Simulation summary

Calculations on holes in MgMoO4·H2O (P-1, No. 2) with HSE06 + SOC (remark: The holes are so heavy that they may hop rather than move in bands, which the calculation assumes) yield a S (600 K, doping 1e+18 cm⁻³) of 850 μV/K, a S (600 K, doping 1e+19 cm⁻³) of 652 μV/K, a S (600 K, doping 1e+20 cm⁻³) of 453 μV/K and a S (600 K, doping 1e+21 cm⁻³) of 255 μV/K.